Computed values

* NpIr2Ge2 [I4/mmm]: SevenNet-l3i5 (machine-learned potential) shear modulus (Hill average) 30.49 GPa, Young's modulus (Hill average) 84.90 GPa, elastic constant C11 181.4 GPa, elastic constant C12 124.1 GPa, elastic constant C13 89.59 GPa, elastic constant C33 213.6 GPa
* InAl3BSb5 [R3m, #160]: PET-MAD-S 1.6 (machine-learned potential) shear modulus (Hill average) 28.76 GPa, Young's modulus (Hill average) 73.13 GPa, elastic constant C11 91.02 GPa, elastic constant C12 31.87 GPa, elastic constant C13 29.56 GPa, elastic constant C33 117.7 GPa
* LaCoGeN [P4/nmm]: PET-OMat-S (machine-learned potential) shear modulus (Hill average) 63.36 GPa, Young's modulus (Hill average) 163.1 GPa, elastic constant C11 184.8 GPa, elastic constant C12 87.66 GPa, elastic constant C13 93.56 GPa, elastic constant C33 239.2 GPa
* Co4AgNiAl2 intermetallic [Cmmm, #65]: EAM (force field) shear modulus (Hill average) 39.97 GPa, Young's modulus (Hill average) 107.1 GPa, Poisson's ratio (Hill average) 0.340, longitudinal speed of sound in a polycrystal 4.823 km/s, transverse speed of sound in a polycrystal 2.375 km/s, elastic Debye temperature 334.5 K
* tin platinum oxide (SnPtO4) [I41md, #109]: MACE-MPA-0 (machine-learned potential) shear modulus (Hill average) 69.99 GPa, Young's modulus (Hill average) 185.3 GPa, elastic constant C11 318.0 GPa, elastic constant C12 31.30 GPa, elastic constant C13 134.7 GPa, elastic constant C33 391.3 GPa
* sodium actinium lead sulfide (NaAcPb2S4) [Cccm, #66]: PET-OMat-S+D3(BJ) (machine-learned potential) shear modulus (Hill average) 26.69 GPa, Young's modulus (Hill average) 68.68 GPa, highest zone-centre vibration of the computed cell 291.6 cm⁻¹, energy relative to the I4/mmm order 20.40 meV/atom, Poisson's ratio (Hill average) 0.286, longitudinal speed of sound in a polycrystal 3.749 km/s
* barium magnesium telluride (BaMgTe2) [P4/mmm, #123]: r²SCAN shear modulus (Hill average) 19.92 GPa, Young's modulus (Hill average) 50.33 GPa, elastic constant C11 61.64 GPa, elastic constant C12 30.87 GPa, elastic constant C13 13.76 GPa
* MgCuNiIn intermetallic [F-43m, #216]: PET-OMat-S (machine-learned potential) shear modulus (Hill average) 39.96 GPa, Young's modulus (Hill average) 105.3 GPa, elastic constant C11 118.5 GPa, elastic constant C12 84.69 GPa, elastic constant C44 70.24 GPa, Poisson's ratio (Hill average) 0.317